Calculated properties

Crystal	Case	Method	Remark	Result
a-InGaZnO (In:Ga:Zn = 4:2:3)	H atom (neighbours Zn at 1.80 Å (which has 4 O), In at 2.04 Å (5 O); nearest O at 2.31 and 2.46 Å) at interstitial H (charge 0; as H on metal; nearest metals Zn at 1.8 Å, In at 2.0 Å, Zn at 3.1 Å, In at 3.1 Å and Zn at 3.1 Å)	HSE06 on r2SCAN geometries	a learned potential made the glass; the structure isn't a minimum in HSE06; this form is never the stable one in HSE06	¹H isotropic hyperfine coupling constant 691 MHz; A_min(¹H) (hyperfine principal value of smallest magnitude) 689 MHz; second-strongest principal hyperfine coupling to the hydrogen-1 nucleus 690 MHz; principal ¹H hyperfine coupling constant of greatest magnitude 696 MHz
Ga-substitutional Cd in freestanding ML GaS	-	DFT-HSE06	such sites, shapes and spins missed their lab check	net magnetic moment from spin at q = -1 0.0 μ_B; Cd–S bond length to the nearest neighbor (q = -1) 2.55 Å; Bader net charge on cadmium in charge state -1 0.58 e
Y:ZrO2 in the antipolar Pbca phase, 6.25 cation% Y, with compensating V_O on 1.56% of O sites	Zr30Y2O63 SQS supercell, one configuration, matched to the polar phase's (111) plane at +2% biaxial strain, own lowest-energy orientation	r2SCAN+rVV10	not checked against measurements	calculated energy band gap (counting any defect levels) 4.0 eV
non-crystalline InGaZnO4 formed by cooling at 3 kelvin per picosecond	O atom (bonded to 1 In, 2 Ga and 1 Zn; 2.84 Å from the defect) at an O vacancy holding two H (charge +2; as one H on metal and a hydroxyl; the missing O was bonded to 2 In, 1 Ga and 1 Zn; nearest metals Ga at 1.9 Å, Zn at 2.1 Å, In at 2.3 Å, In at 2.5 Å and Zn at 3.3 Å)	HSE06 on r2SCAN geometries	such values missed their lab check; a learned potential made the glass	¹⁷O quadrupole coupling C_Q (eQV_zz/h) -2.37 MHz
single Pd atom on freestanding monolayer 1H-TaS2 with an O_S substitutional defect in the upper face	-	rev-vdW-DF2	not checked against measurements; a trap on the path costs more to leave	top-to-bottom penetration barrier (Eb) from the as-landed adsorbed state 2.52 eV; Ea for penetration of the sheet from below, from the landing site 2.79 eV
Ca:HfO2 in the antipolar Pbca phase, 3.12 cation% Ca, with compensating V_O on 1.56% of O sites	Hf31CaO63 SQS supercell, one configuration, matched to the polar phase's (111) plane at +3% biaxial strain, own lowest-energy orientation	DFT (LDA)	not checked against measurements	total energy difference with respect to the Pca2_1 ferroelectric film -0.3 meV per formula unit
monolayer of MoS2, then modified (added O: 0.7 per nm²)	recoil ejection of O from the surface, kick along the outward normal to the O atom, which has 1 O-S bond to the surface and is outermost, 1.40 nm² cell at 0 K	DFT-r2SCAN	-	oxygen–sulfur bond length to the surface before the kick 1.47 Å; Bader charge on the kicked O atom before the kick -1.19 e; mean Bader charge ⟨q_S⟩ of its bonding partners before the recoil 0.61 e
O-deficient, La-doped monoclinic HfO2 (P21/c), 12.5% of cation sites holding La and 3.12% of O sites empty for charge neutrality	fully relaxed Hf28La4O62 supercell, one special quasi-random structure	DFT-r2SCAN	not checked against measurements	tr(ε∞)/3 4.49
an O vacancy holding one H in amorphous In-Ga oxide (In:Ga = 2:1)	Fermi level at the conduction band minimum, against ½O2 and ½H2	DFT-HSE06	a learned potential made the glass; not checked against measurements; some of its traps are shallow in r2SCAN, and may ionise in a larger cell	formation energy standard deviation among defect sites, charge -1 0.48 eV
Si(100)-(2×1) with coadsorbed NH2 and H (one pair per dimer, all NH2 along one edge of the dimer row)	gain peak (mostly the antisymmetric C-H stretch of CH3 bonded to Si) in the infrared difference spectrum (after less before, reacting groups only, field normal to the surface, 20 cm-1 line width) of the step N-H* + SiMe3(NMe2) → N-SiMe3* + HNMe2, 1.2 nm² supercell	r2SCAN+rVV10	the product may have lower forms	harm. freq. 3093 1/cm
amorphous Si3N4 with NH2 and NH surface densities of 4.3 and 4.3 nm⁻², respectively	O atom (bonded to O, and to Si of the surface) of intact adsorbed O3, adsorbed at a surface density of 0.86 × 10¹⁴ per cm²	r2SCAN+rVV10	one small patch, and a learned potential made the glass; the surface is metastable, as it has a lower form; at best metastable, as a reacted form is lower	bonded O–O distance 1.39 Å; interatomic distance of the O-Si bond (adsorbate to substrate) 1.79 Å; height z (z = 0 at the top heavy atom of the adsorbate-free surface) -0.3 Å
clean W(110)	reaction Hf(OtBu)4 → C16H35HfO4* + H* (by C-H scission; Hf(OtBu)4 = tetrakis(tert-butoxo)hafnium) at a full inhibitor layer of ethanol (bound by EtOH → C2H5O* + ½ H2; 6.7 per nm²), 1.48 nm² surface unit cell	r2SCAN+rVV10	not checked against measurements; a product has no bond to the surface, and might desorb	ΔEr for forming the adsorbed products from the non-interacting reactants 1.00 eV